With r2SCAN, we obtain for an O atom (bonded to 1 In and 3 Zn; 2.78 Å from the defect) at interstitial H (charge -1; as H on metal; nearest metals Zn at 1.6 Å, Zn at 1.7 Å, In at 2.7 Å, Zn at 2.7 Å and In at 2.8 Å) in a-In-Zn-O (cation ratio In:Zn = 1:3) (remark: not checked against measurements; a learned potential made the glass; usually not the lowest form at this charge; without the cell's charged background, about 0.2 eV higher per unit of positive charge; with the core hole its sign may differ) an initial-state O 1s binding-energy shift (relative to its element's mean in the defect-free film) of 0.01 eV and an initial-state O 1s binding-energy shift (relative to the same atom without the defect) of -0.15 eV.

Calculations on an intermediate of the gas-phase oxidative addition Ru(PhEt) + H2 → RuH2(PhEt) (triplet, with both the old and the new bonds; PhEt: ethylbenzene) with PBE0-D3(BJ)//ωB97X-D3(BJ) (ωB97X-V for some structures) (remark: not checked against measurements) yield an enthalpy at 298 K relative to the separated reactants of -83.6 kJ/mol.

With r2SCAN, we obtain for a Zn atom (neighbours O at 1.94, 1.94, 1.96 and 2.04 Å; nearest metal Zn at 2.97 Å) in amorphous In-Ga-Zn-O (In:Ga:Zn = 5:1:3) (sample 2, generated by quenching, no defect introduced) (remark: not checked against measurements; a learned potential made the glass) an initial-state Zn 1s binding-energy shift (relative to its element's mean in the defect-free film) of -0.13 eV.

Calculations on the reaction CH3* → CH3(g) (desorption of a radical) at a surface As atom on otherwise clean GaAs(001)-c(4×4)β (a neighbouring As bears nothing, the dimer is the middle one of its block, 1.28 nm² cell) with RPBE//r²SCAN+rVV10 (remark: not checked against measurements) yield a desorption energy of 0.92 eV.

With rev-vdW-DF2//r²SCAN+rVV10, we obtain for trisilylamine adsorbed on Si0.5Ge0.5(100)-(2×1), with one H on each dimer atom (coverage 0.82 per nm², intact) (remark: not checked against measurements; one random arrangement of the alloy) an adsorption energy (negative if bound) of -0.44 eV.

With HISS, we obtain for non-defect In-O bond near the interface of a-InGaZn₄O₇ covered by a-HfO₂ (0.7 Å into the amorphous InGaZn4O7 from interface 2, total charge 0, reaction: among the atoms of In-O + HF, a step that breaks Ga-F, Zn-O, Zn-O, Zn-O, O-Hf, Hf-O, Hf-O and O-H and forms Zn-F, Zn-O, Zn-O, O-Hf, O-Hf, Hf-O, Hf-O and O-H) (remark: one path at one site in one model; an end point may not be fully relaxed; may include a change elsewhere in the stack; not checked against measurements) an energy of the initial state relative to the neutral site alone and HF in the gas of -0.83 eV and an energy of the final state relative to the neutral site alone and HF in the gas of -0.73 eV.

Calculations on the gas-phase reaction e + C₂H₅I → CH₂ICH₂⁺ + H + 2e with rearrangement of the fragment ion (parent molecule: iodoethane) with CCSD(T)//ωB97X-D3(BJ) yield a thermochemical threshold energy at 0 K of 11.40 eV.

With B2GP-PLYP-D3(BJ)//ωB97X-D3(BJ), we obtain for the dissociative attachment process e + As(O)H₂ → O + AsH₂⁻ in the gas phase (remark: not checked against measurements) a thermochemical threshold energy at 0 K of 2.04 eV.

Calculations on InP (F-43m) with Se on 1.56% of the P sites (3.1×10²⁰ cm⁻³) (periodic array of neutral dopants, at the undoped r2SCAN+rVV10 lattice, site symmetry -43m) with r2SCAN (remark: not checked against measurements) yield a mean nearest-neighbor distance of Se of 2.713 Å, a displacement of Se from the lattice site of 0.00 Å and a mean nearest-neighbor distance of the replaced atom in the undoped host of 2.549 Å.

Calculations on the reaction Zn* + 2 F* + 2 THF(g) → Zn vacancy + ZnF2(THF)2(g) at a top Zn atom (originally bonded to 4 F and 1 O) on fluorinated wurtzite ZnO (101̄0) surface with an F coverage of 11.9 nm⁻² (1.34 nm² slab cell) with rev-vdW-DF2//r²SCAN+rVV10 (remark: not checked against measurements; the surface is metastable, as it has a lower form) yield an overall reaction energy per atom removed of 0.83 eV.

Calculations on the dipolar dissociation (DD) channel e⁻ + SnCl₄(NH₃) → Cl⁻ + [SnCl₃(NH₃)]⁺ + e⁻ (gas phase) with PBE0-D3(BJ)//ωB97X-D3(BJ) (remark: not checked against measurements) yield a thermochemical threshold energy at 0 K of 6.85 eV.

Calculations on Ge–O bond cleavage in Ge(OH)₃-OSiH₃ (a cluster model of SiGe oxide) by HBr in aqueous solution (1 M pre-complexed etchant, +3 explicit H2O, associative route) with PBE0-D3(BJ)/SMD//B3LYP-D4 (remark: this method missed its lab check) yield a Gibbs energy of the reactant complex relative to the separated reactants (25 °C) of 11.6 kJ/mol, a Gibbs energy of the intermediate relative to the separated reactants (adduct, 25 °C) of 44.7 kJ/mol, a Gibbs energy of the second transition state relative to the separated reactants (Ge-O breaks, 25 °C) of 47.7 kJ/mol and a Gibbs energy of the product complex relative to the separated reactants (25 °C) of 21.1 kJ/mol.

Calculations on an In atom (bonded to 6 O; 2.72 Å from the defect) at an O vacancy (charge 0; the missing O was bonded to 2 In and 2 Zn; nearest metals In at 1.4 Å, Zn at 2.2 Å, Zn at 2.6 Å, Zn at 2.6 Å and In at 2.7 Å) in amorphous In-Ga-Zn-O (In:Ga:Zn = 5:1:6) with r2SCAN (remark: such values missed their lab check, which had only other elements; a learned potential made the glass) yield a quadrupole coupling C_Q of ¹¹⁵In of 222 MHz and a field-gradient asymmetry η of 0.83.

Calculations on the removal of one surface atom as ZnBr2(g) on initially clean amorphous InGaZnO₄ after adsorption of 12.0 HBr/nm² (1.16 nm² slab cell) with rev-vdW-DF2//r²SCAN+rVV10 (remark: not checked against measurements; a rebuilt layer, which a real surface needn't reach; an upper bound; one patch of a glass that a learned potential made) yield a removal energy (at the easiest site found, with any ligands taken from the surface) of 1.33 eV.

With ωB97M-V//ωB97X-D3(BJ), we obtain for the gas-phase dissociative electron attachment e⁻ + AlH(OMe)2 → Al(OMe)2 + H⁻ (remark: not checked against measurements) a thermochemical threshold energy at 0 K of 2.99 eV.

With transition-state theory on optB88-vdW//r²SCAN+rVV10, we obtain for HfI4 adsorbed on a full inhibitor layer of acetylacetone (enol) (bound by Hacac → C5H7O2* + ½ H2; 2.7 per nm²) on clean W(110) (cell footprint 1.48 nm², gas pressure set to 10 Pa) (remark: not checked against measurements; with estimated vibrations) a log10 of the equilibrium fractional coverage by the intact molecule, ignoring reactions (250 °C) of -8.4.

With r²SCAN-D4//ωB97X-D3(BJ), we obtain for the dipolar dissociation (DD) channel e⁻ + WF₂Cl₂ → Cl⁻ + [WF₂Cl]⁺ + e⁻ (gas phase) (remark: not checked against measurements; a ground state's spin is unsure) a thermochemical threshold energy at 0 K of 8.54 eV.

With PBE0-D3(BJ) on r²SCAN+rVV10 geometries, we obtain for the reaction Si-Si + HF → Si-F + H-Si of one molecule with one Si-Si bond in a-Si:H (10% H, H₁₂Si₁₀₈ cell) (representative site, bond length 2.36 Å, first shell of attacked Si: 4 Si, first shell of leaving Si: 4 Si at 88°, 102°, 111° to the bond) (remark: the same calculation in r2SCAN+rVV10 missed its lab check on reaction energies; a learned potential made the glass; other bonds change too; some cells of the glass have a lower form) a reaction energy (from the free gas and the empty glass, negative if favourable) of 0.34 eV.

Calculations on the polar Pca2₁ phase of HfO₂ with 3.12 cat.% Ca and compensating vacancies on 1.56% of O sites ((001) epitaxial film, biaxial strain of 0%, alloy modelled by one Hf₃₁CaO₆₃ SQS, spatially uniform switching via a tetragonal structure) with r²SCAN+rVV10 (remark: this method missed its lab check; real films switch at far lower fields) yield an intrinsic coercive field from the path's steepest slope (forward) of 15.2 MV/cm and an intrinsic coercive field from the path's steepest slope (backward) of 12.4 MV/cm.

Calculations on the reaction (Cp)* → cyclo[CCHCHCHCH]* + H* on Al/Rh-terminated RhAl(110) with harmonic transition-state theory on RPBE//rev-vdW-DF2 yield a log10 of the forward rate constant in s⁻¹ (200 °C) of 4.2, a log10 of the forward rate constant in s⁻¹ (300 °C) of 5.7, a log10 of the forward rate constant in s⁻¹ (400 °C) of 6.9 and a log10 of the backward rate constant in s⁻¹ (300 °C, per site at unit coverages) of 9.5.

Calculations on (Mg, Hf)-codoped w-AlN with Mg on 8.33% and Hf on 8.33% of cation sites ((0001) film, +2% biaxial strain, one Al₄₀Mg₄Hf₄N₄₈ SQS) with r²SCAN+rVV10 (remark: this method missed its lab check) yield an optical permittivity perpendicular to c of 4.53 and an optical permittivity along c of 4.77.

With ωB97M-V/C-PCM//B3LYP-D4, we obtain for GaF₂(H₂O)–OGa(OH)₂(H₂O) + H2O (aqueous Ga–O cleavage, Ga₂O₃ cluster model) (hydrolytic cleavage in neat water with 3 additional explicit waters) (remark: this method missed its lab check; the metal has fewer neighbors than in many solids, so may react far more easily than its film; the metal may hold too few waters; ωB97M-V's barriers on metals are below measured ones; forms with a further bridge, which can be much lower, were left out) a Gibbs energy barrier at 25 °C (largest rise from the reactants or any minimum reached first) of 41.4 kJ/mol and a log10 of the Eyring rate per bond in s⁻¹ (25 °C, in pure water) of 5.5.

With HSE06, we obtain for the Cr interstitial (Crᵢ) in 2H-WSe₂ (remark: a lower state may be missing; less sure for a partly filled d or f shell; a charge may not be stable; this method missed its lab check) a transition level above valence band (+2/+1) of 0.08 eV and a transition level below conduction band (+2/+1) of 1.44 eV.

Calculations on the Σ43 (556)[1-10] symmetric tilt grain boundary in bcc Nb with r2SCAN (remark: this method missed its lab check; a lower structure may exist) yield a grain boundary energy of 1.303 J/m² and an excess volume per area of 0.11 Å.

Calculations on a substitutional Rh atom (RhGe) in diamond-cubic Ge with r2SCAN (remark: the spin is unsure) yield a unpaired electrons (charge +1) of 0.0, a unpaired electrons (charge 0) of 1, a unpaired electrons (charge -1) of 0.0 and a local moment on the Rh atom (charge 0, in its PAW sphere) of 0.29 μB.

With r²SCAN+rVV10, we obtain for t-phase Hf₀.₅Zr₀.₅O₂ (P42/nmc) with 12.5% Al (cation-site basis) and 3.12% compensating O vacancies (O-site basis) (lattice-matched to the polar phase's (001) plane under +2% biaxial strain, own minimum-energy orientation, cation disorder from a single Hf₁₄Zr₁₄Al₄O₆₂ SQS) (remark: the tetragonal cell is distorted, and is tetragonal only on average) a density of 7.455 g/cm³ and an effective polar phonon frequency of 272 cm-1.

With HSE06-D3(BJ)//r²SCAN+rVV10, we obtain for the reaction Hacac → acac* + H* (by O-H scission; Hacac = acetylacetone (enol)) on native oxide of molybdenum, modeled as amorphous MoO₃ with 4.1 OH per nm² (in-plane cell area 1.46 nm²) (remark: r2SCAN+rVV10 missed its lab check on barriers; one patch of a glass that a learned potential made) a transition-state energy (relative to the separated reactants) of -0.51 eV.

With PBEsol on HSE06 geometries, we obtain for the Au–C complex (Au(Si)–Cᵢ) in diamond cubic Si (Fd3̄m, cubic) (charge -2, spin 1/2, about Cs symmetry, nucleus: Si with 1 C at 1.81 Å and 3 Si at 2.34 to 2.42 Å, 1.81 Å from the atom with the most spin) (remark: another electronic state than HSE06's; the isotropic part lacks core polarization) an isotropic ²⁹Si hyperfine coupling a of 2.15 MHz and an axial ²⁹Si hyperfine coupling b (A∥ = a + 2b) of 0.04 MHz.

With r²SCAN-D4//ωB97X-D3(BJ), we obtain for the dipolar dissociation (DD) channel e⁻ + SnH₂(NH₂) → H⁻ + [SnH(NH₂)]⁺ + e⁻ (gas phase) (remark: not checked against measurements) a thermochemical threshold energy at 0 K of 9.31 eV.

With PBEsol on rescaled r²SCAN geometries, we obtain for a free-standing 1.29 nm thick (100) film of NiAl (Pm-3m) (9 atomic layers, both faces Al-terminated, with 6.1 F atoms/nm² adsorbed in an ordered layer on the top face, 300 K, current along [011]) (remark: not checked against measurements) a ballistic conductance per width (Fermi level shifted by -0.2 eV) of 16.4 G₀/nm, a ballistic conductance per width (Fermi level shifted by -0.1 eV) of 16.0 G₀/nm, a ballistic conductance per width (Fermi level shifted by +0.1 eV) of 16.0 G₀/nm and a ballistic conductance per width (Fermi level shifted by +0.2 eV) of 14.7 G₀/nm.

With transition-state theory on optB88-vdW//r²SCAN+rVV10, we obtain for the reaction O-H* + MoOCl4 → O-MoOCl3* + HCl at a full inhibitor layer of acetylacetone (enol) (bound by Hacac + OH* → C5H7O2* + H2O; 3.6 per nm²), less one molecule per cell, on a-Al₂O₃ with a surface OH coverage of 7.2 per nm² (cell footprint 1.11 nm², gas pressure set to 10 Pa) (remark: not checked against measurements; one patch of a glass that a learned potential made; the slab has a lower form; with estimated vibrations) a Arrhenius activation energy of desorption of the gaseous product (400 °C) of 0.26 eV and a log10 of the rate constant of desorption of the gaseous product in s⁻¹ (400 °C) of 12.3.

Calculations on the etch step *RhBr + *Br → RhBr2(g) (the Rh is an adatom, and takes Br from the terrace) on Br-covered Rh(111) (1.0 Br atoms per nm² on the terrace) (0.99 nm² slab cell) with r²SCAN+rVV10 (remark: not checked against measurements; r2SCAN+rVV10's magnetism here may be an artefact; the saddle may be that of another motion) yield an activation barrier of 0.12 eV and a reverse barrier (from the adsorbed products) of 0.34 eV.